DFT results

[r2SCAN] MnFeNi2B4 in Pmm2: min(E_non-FM) − E_FM = 10 meV per magnetic atom
[r2SCAN+U] LaCr3O6 in Cmcm: min(E_non-FM) − E_FM = -41 meV per magnetic atom
[r2SCAN+U] InMoO3 in R3c (remark: the magnetic order is undecided): min(E_non-FM) − E_FM = 0.0 meV per magnetic atom
[r2SCAN] MnPd7 in P-6m2: min(E_non-FM) − E_FM = 42 meV per magnetic atom
[r2SCAN+U] TlPbCo2GeO4(PO4) in P2_1: min(E_non-FM) − E_FM = -2 meV per magnetic atom
[r2SCAN+U] TiNbO4 in C2/c (remark: the magnetic order is undecided): min(E_non-FM) − E_FM = 0.0 meV per magnetic atom
[r2SCAN] BaFeN3 in Cmcm: min(E_non-FM) − E_FM = -415.7 meV per magnetic atom
[r2SCAN] MnGe5Te6Se in R3m (remark: the magnetic order is undecided): min(E_non-FM) − E_FM = -1 meV per magnetic atom